[r2SCAN] Ga4IrRh3La2 (P-4m2): CIELAB lightness L* = 78, a* coordinate in CIELAB color space = 0.00, b* (CIELAB color) = 5, C*ab = 5
[r2SCAN] Mo3KS3 (P63/m): CIELAB lightness L* = 66, a* coordinate in CIELAB color space = 0.00, b* (CIELAB color) = -9, C*ab = 9
[r2SCAN] Zn2AgHf (Cmcm): CIELAB lightness L* = 79, a* coordinate in CIELAB color space = -2, b* (CIELAB color) = 0.00, C*ab = 2
[r2SCAN] PtRu5Y6 (Immm): CIELAB lightness L* = 72, a* coordinate in CIELAB color space = 5, b* (CIELAB color) = 9, C*ab = 10
[r2SCAN] Rh2MgSb (Fm-3m): CIELAB lightness L* = 71, a* coordinate in CIELAB color space = -3, b* (CIELAB color) = 2, C*ab = 3
[r2SCAN] NiHfP (P63/mmc): CIELAB lightness L* = 71, a* coordinate in CIELAB color space = -1, b* (CIELAB color) = 3, C*ab = 3
[r2SCAN] SnGaRh2 (P4/mmm): CIELAB lightness L* = 77, a* coordinate in CIELAB color space = -2, b* (CIELAB color) = 2, C*ab = 3
[r2SCAN] AgPtSr4 (P4/mmm): CIELAB lightness L* = 91, a* coordinate in CIELAB color space = -10, b* (CIELAB color) = 16, C*ab = 19
[r2SCAN] AlNbTi (Pnma): CIELAB lightness L* = 80, a* coordinate in CIELAB color space = 0.00, b* (CIELAB color) = 1, C*ab = 1
[r2SCAN] ZnCoLa3 (C2/m): CIELAB lightness L* = 82, a* coordinate in CIELAB color space = -2, b* (CIELAB color) = 1, C*ab = 2
[r2SCAN] ZnCu2RuSc4 (R-3m): CIELAB lightness L* = 73, a* coordinate in CIELAB color space = -2, b* (CIELAB color) = -2, C*ab = 3
[r2SCAN] Ba2InGe2 (P4/mbm): CIELAB lightness L* = 76, a* coordinate in CIELAB color space = 4, b* (CIELAB color) = 4, C*ab = 6